Simulation summary

Task: estimate the LDA result for Sb2Te2S (R3m).
Answer: elastic constant C13 34.08 GPa, elastic constant C33 63.08 GPa, elastic constant C44 43.13 GPa and Poisson's ratio (Hill average) 0.252

Task: estimate the GGA-PBEsol result for MgZnSe2 (P3m1).
Answer: elastic constant C13 36.61 GPa, elastic constant C33 97.11 GPa, elastic constant C44 15.03 GPa, Poisson's ratio (Hill average) 0.344, longitudinal speed of sound in a polycrystal 4.358 km/s and transverse speed of sound in a polycrystal 2.125 km/s

Q: What does GGA-PBEsol give for L10 ZnPt?
A: The elastic constant C13 is 174.4 GPa, the elastic constant C33 is 242.4 GPa, the elastic constant C44 is 90.88 GPa, the Poisson's ratio (Hill average) is 0.338, the longitudinal speed of sound in a polycrystal is 4.430 km/s and the transverse speed of sound in a polycrystal is 2.192 km/s.

Q: What does PBEsol+D3(BJ) give for MgCdHgTe3 (P3m1)?
A: The elastic constant C13 is 31.27 GPa, the elastic constant C33 is 65.69 GPa, the elastic constant C44 is 10.61 GPa, the Poisson's ratio (Hill average) is 0.370, the longitudinal speed of sound in a polycrystal is 3.166 km/s and the transverse speed of sound in a polycrystal is 1.438 km/s.

Task: estimate the LDA result for Al2AsSb (No. 160).
Answer: elastic constant C13 34.57 GPa, elastic constant C33 125.0 GPa and elastic constant C44 29.94 GPa

Q: What does r2SCAN+D3(BJ) give for chalcopyrite magnesium germanium arsenide?
A: The elastic constant C13 is 51.73 GPa, the elastic constant C33 is 76.66 GPa, the elastic constant C44 is 42.87 GPa, the Poisson's ratio (Hill average) is 0.297, the longitudinal speed of sound in a polycrystal is 4.924 km/s and the transverse speed of sound in a polycrystal is 2.646 km/s.

Q: What does GGA-PBE give for LiAl3 (I4/mmm)?
A: The elastic constant C13 is 40.80 GPa, the elastic constant C33 is 101.5 GPa, the elastic constant C44 is 32.43 GPa, the Poisson's ratio (Hill average) is 0.261, the longitudinal speed of sound in a polycrystal is 7.021 km/s and the transverse speed of sound in a polycrystal is 3.993 km/s.

Q: What does GGA-PBEsol give for Ge5SiN8 (No. 166)?
A: The elastic constant C13 is 83.19 GPa, the elastic constant C33 is 562.8 GPa and the elastic constant C44 is 156.3 GPa.